DFT results

At the rVV10 level, 1T-titanium disulphide shows a frequency of the lowest Γ-point optical mode (negative values denote imaginary frequencies) of 105.8 cm-1.